Simulation summary

DFT-r2SCAN gives an O atom (neighbours Ga at 1.87 Å (which has 5 O), In at 2.10 Å (5 O), In at 2.12 Å (4 O); 2.5 Å from the defect) at an O vacancy holding two H (charge 0; as two H on metals; the missing O was bonded to 3 In and 1 Zn; nearest metals Zn at 1.9 Å, In at 2.2 Å, In at 2.2 Å, In at 2.3 Å and Ga at 3.1 Å) in amorphous InGaZnO4 generated with a cooling rate of 3 K/ps (remark: such values missed their lab check; a learned potential made the glass) a ¹⁷O quadrupolar coupling constant C_Q of 4.93 MHz and an EFG asymmetry parameter η of 0.34.